the reaction SiHF* → SiF* + H* on Ir(100) / RPBE//rev-vdW-DF2 (remark: the saddle is mainly another motion than the bond's breaking) / activation barrier relative to the adsorbed reactant 0.02 eV
conversion of adsorbed H2O2 to adsorbed OOH plus adsorbed hydrogen on Rh(111) covered beforehand by 1.3 hfac per nm², 1.57 nm² cell, hfac: hexafluoroacetylacetonate / RPBE//rev-vdW-DF2 (remark: an adsorbed state may be short-lived; only an estimate, as no saddle converged; a reactant or product has no intact minimum) / activation barrier relative to the adsorbed reactant 1.09 eV
reaction Hf(MeCp)(CH3)* → Hf(MeCp)* + CH3* on Hf/N-terminated HfN(100) / optB88-vdW//rev-vdW-DF2 (remark: the same calculation in rev-vdW-DF2 missed its lab check) / activation barrier relative to the adsorbed reactant 1.18 eV
reaction HCOOH* → HCO* + OH* on Ru(0001) precovered with 1.3 dmpd per nm², 1.59 nm² cell, dmpd: 2,4-dimethylpentadienyl / r2SCAN+rVV10//rev-vdW-DF2 (remark: the same calculation in rev-vdW-DF2 missed its lab check on clean surfaces' barriers) / activation barrier relative to the adsorbed reactant 0.16 eV
the reaction Mo((CH3)3CN)2(N(CH3)2)2* → Mo((CH3)3CN)2(N(CH3)2)* + N(CH3)2* on Mo(321) precovered with 1.8 (CH3)3CN per nm², 1.67 nm² cell / rev-vdW-DF2 (remark: this method missed its lab check on clean surfaces' barriers; it may split as it lands) / activation barrier relative to the adsorbed reactant 0.41 eV
decomposition of RuCl2(CO)3* to RuCl2(CO)2* + CO* on Al-terminated RuAl(100) with an overlayer of 14.9 Al atoms nm⁻², lateral cell area: 1.07 nm² / r2SCAN+rVV10//rev-vdW-DF2 (remark: the same calculation in rev-vdW-DF2 missed its lab check on clean surfaces' barriers; it may split as it lands; the layer is metastable; only an estimate, as no saddle converged; further bonds break past the saddle) / activation barrier relative to the adsorbed reactant 1.02 eV
the reaction Mo(HCl)(NH2)Cl4* → Mo(NH2)Cl4* + HCl* on Mo/N-terminated β-Mo2N(001) / optB88-vdW//rev-vdW-DF2 (remark: the same calculation in rev-vdW-DF2 missed its lab check) / activation barrier relative to the adsorbed reactant 0.04 eV
the reaction CHCHCHCCH* → CHCCH* + C2H2* on Co/Si-terminated CoSi2(110) / r2SCAN+rVV10//rev-vdW-DF2 (remark: the same calculation in rev-vdW-DF2 missed its lab check) / activation barrier relative to the adsorbed reactant 1.77 eV